{"compound": "H⁺ fragment ion production via e⁻ + WH2F2 → WHF2 + H⁺ + 2e⁻ in the gas phase", "method": "r²SCAN-D4//ωB97X-D3(BJ)", "remark": "not checked against measurements; a ground state's spin is unsure", "minimum energy thermochemically required for the reaction at 0 K [eV]": 16.61}